First-principles data

Compound	Symmetry	System	Method	Remark	Result	measured
Bi2ZrO6	P312	-	DFT-r2SCAN	-	cell volume per atom 14.6 A^3/atom	-
Na4WSe4S	P-1	no spin	DFT-r2SCAN	-	formation energy -0.93 eV/atom	-
BaB5O7N	P2_1	-	DFT-r2SCAN	-	density ρ 4.51 g cm⁻³; formation energy with respect to competing phases 50 meV/atom; atomisation energy per atom 6.63 eV/atom	-
Rh3PtIn2Sb2	Pm	-	r2SCAN+rVV10	-	cell volume per atom 18.7 A^3/atom	-
beta-boron oxide	Cmc2_1	-	diffusion Monte Carlo on cohesion (with LDA's fixed nodes, against r2SCAN)	-	DMC correction to E_coh 0.00 eV/atom	-
CrRuTe3	Pm	-	r2SCAN+rVV10	the magnetic order is undecided	largest atomic magnetic moment 3.66 Bohr magnetons; Js 0.35 T; unsigned degree of spin polarisation at EF 60 %; energetic preference for ferromagnetism over the lowest-lying alternative ordering 1 meV per magnetic atom	-
GeAs2S5	P6_3/mmc	-	r2SCAN+rVV10	-	cell volume per atom 20.1 A^3/atom	-
Na4CdOF4	P4_2/m	-	DFT-r2SCAN	-	formation energy -2.60 eV/atom	-
LiSiBO4	Pc	(010) surface plane	DFT-r2SCAN	-	surface energy 1.25 J m-2	-
CuGe2O5	P1	-	DFT-r2SCAN	-	calculated band gap 0.39 eV	-
Au3HSe2O8	C2/m	-	DFT-r2SCAN	-	magnetic moment 0.00 μB per atom	-
palmierite-type barium phosphate	-	-	r2SCAN+rVV10	-	formation energy -3.22 eV/atom	formation enthalpy -992 kcal/mol (298 K)